Au2LaSi (space group Cmcm) by DFT-r2SCAN → electronic density of states at the Fermi level N(E_F) 0.49 per eV per atom